Simulation summary

Task: estimate the r2SCAN on HSE06 geometries result for Hg_Si in zinc-blende SiGe (F4̄3m) (an ordered alloy, charge -1, spin 1/2, about Cs symmetry, nucleus: Si with 4 Ge at 2.40 Å, 5.97 Å from the atom with the most spin, mean of 2 alike) (remark: sensitive to the k-mesh; the isotropic part lacks core polarization).
Answer: Si-29 contact hyperfine constant -10.5 MHz and anisotropic ²⁹Si hyperfine constant b (A∥ = a + 2b) -2.16 MHz

Q: What does PBEsol on HSE06 geometries give for the P_Si–Hf_Si pair in low quartz (SiO₂) (charge 0, spin 1/2, about C1 symmetry, nucleus: Si with 4 O at 1.60 to 1.63 Å, 3.14 Å from the atom with the most spin) (remark: this charge is never the stable one; the isotropic part lacks core polarization)?
A: The Si-29 contact hyperfine constant is -10.2 MHz and the anisotropic ²⁹Si hyperfine constant b (A∥ = a + 2b) is -1.99 MHz.

Task: estimate the r2SCAN on HSE06 geometries result for interstitial Be in diamond cubic Si (Fd-3m) (charge +1, spin 1/2, about D3d symmetry, nucleus: Si with 4 Si at 2.35 to 2.36 Å, 5.25 Å from the atom with the most spin, mean of 6 alike) (remark: the isotropic part lacks core polarization).
Answer: Si-29 contact hyperfine constant -9.46 MHz and anisotropic ²⁹Si hyperfine constant b (A∥ = a + 2b) -0.32 MHz

Q: What does DD-PBE0 on HSE06 geometries give for interstitial C adjacent to a substitutional vanadium impurity at the Si site in 4H-SiC (4H polytype, charge 0, spin 1/2, on the quasi-cubic site of Si, about Cs symmetry, nucleus: Si with 4 C at 1.85 to 1.89 Å, 3.33 Å from the atom with the most spin, mean of 2 alike) (remark: the isotropic part lacks core polarization)?
A: The Si-29 contact hyperfine constant is -74.2 MHz and the anisotropic ²⁹Si hyperfine constant b (A∥ = a + 2b) is -7.97 MHz.

Q: What does HSE06 hybrid DFT give for Mg on Si's site next to Si on N's site in β-Si3N4 (P63/m) (charge 0, spin 1/2, on the N site with 3 Si at a mean 1.73 Å, about Cs symmetry, nucleus: Si with 3 N at 1.75 to 1.76 Å, with the most spin) (remark: the isotropic part lacks core polarization)?
A: The Si-29 contact hyperfine constant is -635 MHz and the anisotropic ²⁹Si hyperfine constant b (A∥ = a + 2b) is -33.7 MHz.

Task: estimate the PBEsol on HSE06 geometries result for the N_O–N_O pair in hafnon (HfSiO₄) (charge -1, spin 1/2, about C1 symmetry, nucleus: Si with 3 O at 1.62 to 1.63 Å and 1 N at 1.70 Å, 1.7 Å from the atom with the most spin) (remark: this charge is never the stable one; the isotropic part lacks core polarization).
Answer: Si-29 contact hyperfine constant 24.2 MHz and anisotropic ²⁹Si hyperfine constant b (A∥ = a + 2b) 1.04 MHz

Task: estimate the DD-PBE0 on HSE06 geometries result for the W_Hf–Si_Hf pair in monoclinic HfO₂ (charge -1, spin 1/2, about C1 symmetry, nucleus: Si with 3 O at 1.67 to 1.70 Å, part of the defect, 4.2 Å from the atom with the most spin) (remark: may be spin-contaminated; the isotropic part lacks core polarization).
Answer: Si-29 contact hyperfine constant 1739 MHz and anisotropic ²⁹Si hyperfine constant b (A∥ = a + 2b) 58.8 MHz

Q: What does DD-PBE0 on HSE06 geometries give for the V_O–Si_Zr pair in baddeleyite (ZrO₂) (charge +1, spin 1/2, on the O site with 3 Zr at a mean 2.09 Å, about C1 symmetry, nucleus: Si with 4 O at 1.66 to 1.70 Å, part of the defect, 3.36 Å from the atom with the most spin) (remark: this charge is never the stable one; the isotropic part lacks core polarization)?
A: The Si-29 contact hyperfine constant is -4.35 MHz and the anisotropic ²⁹Si hyperfine constant b (A∥ = a + 2b) is -0.29 MHz.

Q: What does r2SCAN on HSE06 geometries give for the V_Si–F_O pair in zircon (ZrSiO₄) (charge 0, spin 1/2, about Cs symmetry, nucleus: Si with 4 O at 1.62 to 1.64 Å, 3.38 Å from the atom with the most spin) (remark: the isotropic part lacks core polarization)?
A: The Si-29 contact hyperfine constant is 0.26 MHz and the anisotropic ²⁹Si hyperfine constant b (A∥ = a + 2b) is -0.38 MHz.